Computed values

Sn<sub>4</sub>InCa in #12
functional: HISS
remark: doubtful: it relaxed to a cell whose proportions differ from the given one's by over 8%
theoretical band gap E<sub>g</sub>: 0.00 eV